r2SCAN gives S substituting for Cu at the (101)[010] symmetric tilt grain boundary in θ-CuAl2 (one solute atom per 0.92 nm²) (remark: not checked against measurements; a lower structure of the clean boundary exists) a free-surface segregation energy from its most stable form, off the lattice sites beside an empty Cu site, in bulk CuAl2 (negative if bound) (solute at its most stable site on either fracture surface) of -2.44 eV.
HSE06 gives the As(O) defect in baddeleyite (zirconium(IV) oxide) (at the O site with 3 Zr neighbors (average distance 2.09 Å), spin moment 0 μB in the +7 charge state and 1 μB in the +6 charge state) (remark: it has rearranged away from the named sites; one charge is never the lowest (negative U); an unsure charge correction; the host also self-traps holes; such energies were too low in their lab check) a vertical transition energy for radiative hole capture, initial charge state +6 of 0.18 eV and a vertical hole photoionization energy of the defect in charge state +7 of 4.44 eV.